Calculated properties

formula; symmetry; theory; remark; result
BaCaMo2O8; I-4, no. 82; WC; doubtful; hole mass (harmonic mean over directions) 2.432 m_e
La7YSe12; C2, no. 5; r2SCAN meta-GGA; doubtful; hole mass (harmonic mean over directions) 1.204 m_e
Tl2SeI4; I4/mmm; LDA (VWN); -; hole mass (harmonic mean over directions) 0.821 m_e
Sr6As3ICl2; C2/m; PBEsol+D3(BJ); -; hole mass (harmonic mean over directions) 0.576 m_e
Ba2LaAuO6; Fm-3m, no. 225; r2SCAN meta-GGA; doubtful; hole mass (harmonic mean over directions) 2.453 m_e
La6BiAsO12; R-3, no. 148; SCAN+rVV10; doubtful; hole mass (harmonic mean over directions) 4.795 m_e
K2HfCl4Br2; I4/m, no. 87; DFT (PBEsol); doubtful; hole mass (harmonic mean over directions) 2.019 m_e
Cd3Zn3S2Se4; Cm; DFT (PBEsol); -; "hole mass (harmonic mean over directions) 0.258 m_e; shear modulus (Hill average) 21.26 GPa; Young's modulus (Hill average) 57.13 GPa; Poisson's ratio (Hill average) 0.344; longitudinal speed of sound in a polycrystal 4.116 km/s"
AuGaS2; I-42d, no. 122; TASK; -; hole mass (harmonic mean over directions) 0.425 m_e
ZrSn2S3Se3; R3; DFT-LDA; doubtful: the gap is so narrow that the bands may be inverted; hole mass (harmonic mean over directions) 0.453 m_e
CaPb4Se2S3; C2/m, no. 12; DFT (PBEsol); doubtful: two programs disagree under PBEsol; hole mass (harmonic mean over directions) 0.315 m_e
Cs2Ga2BiAsO; Cm; r2SCAN meta-GGA; doubtful; hole mass (harmonic mean over directions) 0.328 m_e
Y2CS; R3m, no. 160; DFT (PBEsol); doubtful: the gap is so narrow that the bands may be inverted; hole mass (harmonic mean over directions) 0.198 m_e
Ti2Ge5C7; R3m; r²SCAN+SOC; -; hole mass (harmonic mean over directions) 0.521 m_e
ordered In0.5Ga0.5S; Pmn21, no. 31; HLE17; -; hole mass (harmonic mean over directions) 0.616 m_e
Ag3AuTeSe; R3, no. 146; revTPSS; doubtful: the gap is so narrow that the bands may be inverted; hole mass (harmonic mean over directions) 0.940 m_e
SrAlGaSe4; Ama2; rev-vdW-DF2; doubtful; hole mass (harmonic mean over directions) 0.694 m_e
CuAl2S3Br; Cm; DFT (PBEsol); doubtful; hole mass (harmonic mean over directions) 1.276 m_e
SrThI6; R-3, no. 148; PBEsol+SOC; -; hole mass (harmonic mean over directions) 1.003 m_e
Tl2HfCl2Br4; C2/m; MVS; -; hole mass (harmonic mean over directions) 0.845 m_e
Cu2SiSe3; Cmc21, no. 36; DFT (PBEsol); -; "hole mass (harmonic mean over directions) 0.597 m_e; shear modulus (Hill average) 30.86 GPa; Young's modulus (Hill average) 81.47 GPa; Poisson's ratio (Hill average) 0.320; longitudinal speed of sound in a polycrystal 4.663 km/s; transverse speed of sound in a polycrystal 2.400 km/s"
NaAg2BiCl6; R3, no. 146; DFT (PBEsol); doubtful; hole mass (harmonic mean over directions) 1.514 m_e
TiP2O6F2; P-3, no. 147; r²SCAN+D3(BJ); doubtful: two programs disagree under rVV10; hole mass (harmonic mean over directions) 3.664 m_e
Ca2MgAsClI2; Pm, no. 6; HSE06 hybrid DFT; doubtful; hole mass (harmonic mean over directions) 1.082 m_e
CsK2I3; P-3m1; DFT (PBEsol); -; "hole mass (harmonic mean over directions) 1.149 m_e; shear modulus (Hill average) 5.47 GPa; Young's modulus (Hill average) 14.13 GPa; elastic constant C11 17.96 GPa; elastic constant C12 6.27 GPa"
SrLiSb; P-6m2, no. 187; DFT (PBEsol); -; "hole mass (harmonic mean over directions) 0.397 m_e; shear modulus (Hill average) 24.15 GPa; Young's modulus (Hill average) 58.66 GPa; elastic constant C11 80.20 GPa; elastic constant C12 19.60 GPa"
RbLiSO4 (lithium rubidium sulphate); F-43m, no. 216; rMGGAC; doubtful; hole mass (harmonic mean over directions) 2.817 m_e
NbCoPb; F-43m; DFT (PBEsol); doubtful; hole mass (harmonic mean over directions) 1.273 m_e
ordered AlP0.8As0.2; I-4m2, no. 119; revTPSS; -; hole mass (harmonic mean over directions) 0.369 m_e
Li2InAlSe3S; Cm, no. 8; r2SCAN meta-GGA; doubtful; hole mass (harmonic mean over directions) 0.989 m_e
Ba2AuO2F; R-3m, no. 166; HSE06 hybrid DFT; doubtful; hole mass (harmonic mean over directions) 4.152 m_e
CsKCu2Cd2S4; Cmm2; LDA+U; -; "hole mass (harmonic mean over directions) 1.226 m_e; highest zone-centre vibration of the computed cell 410.7 cm⁻¹"